Computed values

We ran HSE06 on a bismuth atom occupying a chromium lattice site in C40 chromium disilicide (sublattice concentration 1/9) and found that its theoretical gap between filled and empty levels is 0.000 eV.
When a (100)-oriented film of IrY$_2$Si$_2$ (≈13-Å-thick layer with the outermost Y substituted by Lu, indices in the ordered crystal's lattice basis) is calculated with HSE06, the theoretical band gap is 0.00 eV.
When the (1 1 0) Ir$_8$Hf surface (I4/mmm, tetragonal) (11.6 Å slab) is calculated with TASK, the density of states within about 0.2 eV of the Fermi level is 1.181 states/eV per atom.
When an aluminum atom occupying a beryllium lattice site in ordered Na$_{0.5}$Li$_{0.5}$BeP (P-3m1, trigonal) (sublattice concentration 1/8) is calculated with HSE12 (remark: doubtful), the net spin moment of the cell is 0.000 μB and the largest spin moment on one atom is 0.000 μB.